When CrF6 (chromium hexafluoride) (R-3) (at 4 GPa) is calculated with r2SCAN+rVV10, the lattice constant a is 4.525 Å, the density is 3.741 g/cm³, the mean distance to the nearest neighbour is 1.722 Å, the shortest distance from Cr to its first shell of neighbours is 1.722 Å and the longest distance from Cr to its first shell of neighbours is 1.722 Å. We ran r2SCAN on Sn4S3Te (C2/m) (on the lattice of Pb4S3Te) and found that its mean distance to the nearest neighbour is 2.881 Å and its mean distance from the Sn site to its 6 nearest neighbours is 3.062 Å. We ran r2SCAN+D3(BJ) on InTe (R-3m) (-0.8% biaxial strain in the (0001) plane) and found that its strain normal to the (0001) plane is 0.546 %. We ran r2SCAN on Rh2PtAl (P4/mmm) and found that its volume is 14.0 Å³/atom. When NbTi3Si2Ge2 (Pm) is calculated with PBEsol, the lowest optical phonon at the zone centre (negative if imaginary) is 121.3 cm⁻¹, the electron-phonon coupling constant λ is 0.329 and the electrons' mean free path at 300 K is 5.719 nm. We ran HSE06+D3(BJ) on InAl2Te3 (C2/m) and found that its lowest optical phonon at the zone centre (negative if imaginary) is 38.75 cm⁻¹. We ran PET-MAD-S 1.6 (machine-learned potential) on Mg2CdSc6In3 (C2/m) and found that its lowest optical phonon at the zone centre (negative if imaginary) is 49.73 cm⁻¹. When ZrTi2Se6 (R-3) is calculated with rVV10, the lowest optical phonon at the zone centre (negative if imaginary) is 70.25 cm⁻¹.